* ordered Mg0.25Zn0.75O in Pmc21, O-site N (N_O) (site 1 of 4), 6.25% N: DFT (r2SCAN) net spin magnetisation per cell 1.001 μ_B, largest on-site spin moment 0.536 μ_B
* CdHgZn3Te5 in R3m: DFT (r2SCAN) V/N 31.2 Å3/atom
* MgLaNiAl(1 1 0) surface in Cmc21, 11.9 Å film: HISS+SOC calculated energy band gap 0.00 eV
* BaLaNO(1 0 0) surface in Pca21, 3.7 Å film: hybrid DFT (HSE06) E_vac − E_CBM 1.07 eV